Calculated properties

When Ta2NbMo3 (P4/mmm) is calculated with DFT-LDA, the density of electronic states g(E) within roughly 0.2 eV on either side of the Fermi level is 0.626 states/eV per atom. We ran LDA (VWN) on Y2Au2Ga (#65) and found that its density of electronic states g(E) within roughly 0.2 eV on either side of the Fermi level is 0.640 states/eV per atom. We ran DFT-LDA on strontium superoxide (#10) and found that its density of electronic states g(E) within roughly 0.2 eV on either side of the Fermi level is 0.996 states/eV per atom. When Eu2CuZn (#160) is calculated with optPBE-vdW, the density of electronic states g(E) within roughly 0.2 eV on either side of the Fermi level is 1.312 states/eV per atom, the average band velocity magnitude at EF is 2.243 10⁵ m/s, the degree of spin polarisation around EF is 43.89 % and the maximum atom-resolved spin moment is 6.660 Bohr magnetons. When Nb4Ta3Mo2 (#164) is calculated with HSE (remark: doubtful), the density of electronic states g(E) within roughly 0.2 eV on either side of the Fermi level is 0.848 states/eV per atom. We ran LDA (VWN) on LaSc2InN4 (#123) (with the lattice vectors of YSc2InN4) and found that its density of electronic states g(E) within roughly 0.2 eV on either side of the Fermi level is 0.234 states/eV per atom. When Cd4SnS3Se2 (#44) is calculated with MVS, the density of electronic states g(E) within roughly 0.2 eV on either side of the Fermi level is 0.102 states/eV per atom. We ran r²SCAN on CoAl2 (#139) and found that its density of electronic states g(E) within roughly 0.2 eV on either side of the Fermi level is 0.506 states/eV per atom, its average band velocity magnitude at EF is 3.083 10⁵ m/s, its arithmetic mean of the Voigt and Reuss shear moduli is 74.14 GPa, its Hill-averaged Young's modulus is 192.5 GPa, its single-crystal elastic constant C11 is 193.9 GPa and its single-crystal elastic constant C12 is 165.8 GPa. When Ag4Al3 (Immm) (-1% biaxial strain in the (001) plane) is calculated with BEEF-vdW, the density of electronic states g(E) within roughly 0.2 eV on either side of the Fermi level is 0.271 states/eV per atom, the E_strain is 1.432 meV/atom and the average in-plane stress (tensile positive) is -1.223 GPa. When Ta3RuCN3 (#6) is calculated with r2SCAN+SOC, the density of electronic states g(E) within roughly 0.2 eV on either side of the Fermi level is 0.156 states/eV per atom. We ran WC on AgCoP (F-43m) (on the lattice of RhCoP) and found that its density of electronic states g(E) within roughly 0.2 eV on either side of the Fermi level is 0.835 states/eV per atom, its average band velocity magnitude at EF is 4.312 10⁵ m/s and its maximum atom-resolved spin moment is 0.000 Bohr magnetons. When YV2Ga2 (#139) (P = 10 GPa) is calculated with GGA-PBEsol, the density of electronic states g(E) within roughly 0.2 eV on either side of the Fermi level is 0.922 states/eV per atom. When Ti2Mo2C3 (#139) is calculated with GGA-PBEsol, the density of electronic states g(E) within roughly 0.2 eV on either side of the Fermi level is 0.528 states/eV per atom, the arithmetic mean of the Voigt and Reuss shear moduli is 154.2 GPa, the Hill-averaged Young's modulus is 387.2 GPa, the single-crystal elastic constant C11 is 583.5 GPa, the single-crystal elastic constant C12 is 136.0 GPa and the single-crystal elastic constant C13 is 118.5 GPa. When TiAgAl5 (P4/mmm) is calculated with GGA-PBEsol, the density of electronic states g(E) within roughly 0.2 eV on either side of the Fermi level is 0.384 states/eV per atom, the arithmetic mean of the Voigt and Reuss shear moduli is 49.88 GPa, the Hill-averaged Young's modulus is 128.0 GPa, the single-crystal elastic constant C11 is 167.3 GPa, the single-crystal elastic constant C12 is 52.00 GPa and the single-crystal elastic constant C13 is 82.71 GPa. When Sc2PBi (#194) (P = 0.5 GPa) is calculated with r2SCAN+SOC, the density of electronic states g(E) within roughly 0.2 eV on either side of the Fermi level is 0.465 states/eV per atom. When Zr3SiSe (Cmcm) (+2.4% biaxial strain in the (001) plane) is calculated with HISS, the density of electronic states g(E) within roughly 0.2 eV on either side of the Fermi level is 0.300 states/eV per atom, the E_strain is 12.65 meV/atom and the average in-plane stress (tensile positive) is 3.891 GPa.